Calculated properties

| Compound | Symmetry | Case | Method | Density of electronic states g(E) within roughly 0.2 eV on either side of the Fermi level [states/eV per atom] |
|---|---|---|---|---|
| tetragonal AlRu4Ti3 (100) | I4/mmm, tetragonal | 10.7 Å thick film | HSE | 0.358 |
| tetragonal GaSc3Zn2 (110) | P4/mmm, tetragonal | 9.3 Å thick film | HSEsol | 0.802 |
| tetragonal Pd2RhV2 (110) | I4/mmm, tetragonal | 5.7 Å thick film | GGA-PBEsol | 1.177 |
| monoclinic AlPt6Y2 | C2/m, monoclinic | - | r²SCAN | 0.416 |